Calculated properties

At the r2SCAN+rVV10 level, (NH2S2Cl)2(S2Cl2)(Cl2)2 (No. 5) shows a formation energy of -0.20 eV per atom.
At the GGA-PBE level, MgScO(BO3) (C2/m) shows a formation energy of -2.92 eV per atom.
At the r2SCAN+U level, CrSb3O6 (R3m) shows a formation energy of -1.55 eV per atom.
At the r²SCAN level, Ti4TaNb2Hg (No. 139) shows a formation energy of 0.05 eV per atom.
At the r²SCAN level, CaFe2S4 (No. 53) shows a formation energy of -1.04 eV per atom.
At the r²SCAN level, PaRhAs (No. 194) (without spin polarization) shows a formation energy of -1.03 eV per atom.
As measured, LiNbO3 (hexagonal, R3c) has a formation enthalpy of -1365.2 kJ/mol (298 K). At the HSE level, LiNbO3 (No. 147) shows a formation energy of -2.55 eV per atom.
According to r2SCAN+rVV10, Cs2NaVBr6 (Fm-3m) has a formation energy of -1.70 eV per atom.
According to r²SCAN, SbO2F (Pnma) has a formation energy of -1.68 eV per atom.
According to r²SCAN, Tm2MgO4 (No. 227) has a formation energy of -3.56 eV per atom.
At the r2SCAN+U level, NaFeF4 (P-1) shows a formation energy of -2.74 eV per atom.
At the r²SCAN level, CaThF6 (No. 51) shows a formation energy of -4.37 eV per atom.
According to r²SCAN, NaBi3O4Cl2 (No. 38) has a formation energy of -1.52 eV per atom.
At the GGA-PBEsol level, CaRh6SbAs3 (No. 187) shows a formation energy of -0.63 eV per atom.
At the r²SCAN level, Ba3CoH5 (No. 140) shows a formation energy of -0.31 eV per atom.
According to r2SCAN+U, CrSbO3 (No. 62) has a formation energy of -1.74 eV per atom.
According to optB86b-vdW, Pd3S4Br2 (C2/m) has a formation energy of -0.30 eV per atom.
In experiments on Rb2UO4 (I4/mmm), the formation enthalpy is -2.8001 eV/atom (298 K, solution-reaction calorimetry). At the GGA-PBE level, Rb2UO4 (I4/mmm) shows a formation energy of -2.63 eV per atom.
At the r2SCAN+U+rVV10 level, Cs2Cr2Cl3F3 (No. 9) shows a formation energy of -2.28 eV per atom.
At the r²SCAN level, Li2Cu2TeO6 (No. 12) shows a formation energy of -1.33 eV per atom.
At the r²SCAN level, Pr2Ru2I (P63/mmc) shows a formation energy of -0.66 eV per atom.
At the r2SCAN+U level, Ba3FeO5 (Cm) shows a formation energy of -2.44 eV per atom.
According to r²SCAN, CsAgH2 (No. 167) has a formation energy of -0.10 eV per atom.
According to r²SCAN, LaMg2TaO6 (P21) has a formation energy of -3.22 eV per atom.
At the r²SCAN level, Rh3Pb2S2 (No. 166) shows a formation energy of -0.46 eV per atom.
At the r2SCAN+rVV10 level, FeTlAs (No. 25) shows a formation energy of -0.03 eV per atom.
According to r2SCAN+U, MnH2P2O5 (No. 5) has a formation energy of -1.81 eV per atom.
According to GGA-PBE, HoTl (No. 123) has a formation energy of -0.32 eV per atom.
At the r²SCAN level, ScBeSiP (No. 129) shows a formation energy of -0.68 eV per atom.
According to GGA-PBE, NbNi8 (No. 139) has a formation energy of -0.14 eV per atom.
According to GGA-PBE, KNbN2 (No. 122) has a formation energy of -0.81 eV per atom.
At the r²SCAN level, cubic perovskite CsCaH3 shows a formation energy of -0.51 eV per atom.